Simulation summary

RPBE predicts that the (0 1 0) NbZnB surface (Cmcm, #63) has an adsorption energy of H by RPBE of -0.01 eV, an adsorption energy of CH3 by RPBE of 1.28 eV and an adsorption energy of H less that of CH3 by RPBE of -1.30 eV.

RPBE gives the (211) surface of MgCuGa (Imma) an adsorption energy of H by RPBE of 0.00 eV, an adsorption energy of CH3 by RPBE of 0.97 eV and an adsorption energy of H less that of CH3 by RPBE of -0.97 eV.

RPBE predicts that the (1 0 3) ThNi₂Si₂ surface (I4/mmm, #139) has an adsorption energy of H by RPBE of -0.30 eV.

RPBE gives the (101̄4) Ac₂PbSb surface (R3̄m, #166) an adsorption energy of H by RPBE of -0.11 eV, an adsorption energy of CO by RPBE of -0.61 eV and an adsorption energy of H less that of CO by RPBE of 0.50 eV.

RPBE gives the (0 0 1) UCoSb₂ surface (P4/nmm, #129) an adsorption energy of H by RPBE of 0.41 eV, an adsorption energy of CO by RPBE of -0.81 eV and an adsorption energy of H less that of CO by RPBE of 1.22 eV.

RPBE predicts that the (0 0 1) Hf₂Te surface (C2/m, #12) has an adsorption energy of H by RPBE of -0.55 eV.

RPBE gives the (1-10) surface of AlMo6S8 (P1) an adsorption energy of H by RPBE of 0.14 eV.

RPBE gives the (0 0 1) Mg₄Rh₃PtGa surface (Amm2, #38) an adsorption energy of H by RPBE of -0.10 eV, an adsorption energy of CO by RPBE of -0.35 eV and an adsorption energy of H less that of CO by RPBE of 0.25 eV.